Simulation summary

Task: estimate the r²SCAN+rVV10 result for Pa$_{2}$RbSe$_{5}$ (Immm, #71).
Answer: magnetic moment 0.00 μ_B/atom

Q: What does r²SCAN give for Re$_{3}$Li$_{4}$O$_{8}$ (R$\bar{3}$m, #166)?
A: The magnetic moment is 0.00 μ_B/atom.